| Compound | Space group | System | Functional | Result |
|---|---|---|---|---|
| AlSiCN | P3m1 | - | r2SCAN | mean phonon frequency (Al) 420 cm-1; mean phonon frequency (Si) 480 cm-1; mean phonon frequency (C) 723 cm-1; mean phonon frequency (N) 637 cm-1 |
| calcium thioaluminate | Cccm | at a temperature of 300 K | r2SCAN | lattice thermal conductivity (a) 6.2 W/(m K); lattice thermal conductivity (b) 2.0 W/(m K); lattice thermal conductivity (c) 1.8 W/(m K) |